## isolated slab with 6 metal-atom layers built from bulk ferroelectric Pca21 ZrO2 in the (110) orientation, polar along c, both faces bare
one-shot HSE06 on r2SCAN+rVV10 orbitals and geometries results
remark: this method missed its lab check; the k-mesh can miss a band edge
ionisation energy (from the bulk band edge, mean of both faces): 6.86 eV

## isolated slab with 8 metal-atom layers built from bulk ferroelectric Pca21 HfO2 in the (111) orientation, polar axis along c, 4 H2O adsorbed on each surface and 1 H⁺ transferred from the positive to the negative surface per 45 Å² cell
r2SCAN+rVV10 results
remark: not checked against measurements; some molecules are loosely bound and turn easily; sensitive to the arrangement of H; the k-mesh can miss a band edge
ionisation energy (polarization's positive face): 6.16 eV
ionisation energy (polarization's negative face): 4.96 eV

## slab model of the antipolar orthorhombic Pbca Hf0.5Zr0.5O2 (100) surface (free-standing, 5 cation layers), orientation given in the axes of a 10.0 × 5.2 × 5.1 Å cell, Hf planes alternating with Zr planes, both faces clean
one-shot HSE06 on r2SCAN+rVV10 orbitals and geometries results
remark: this method missed its lab check; the k-mesh can miss a band edge
ionisation energy (from the bulk band edge, face with the higher vacuum level): 8.86 eV
ionisation energy (from the bulk band edge, face with the lower vacuum level): 8.58 eV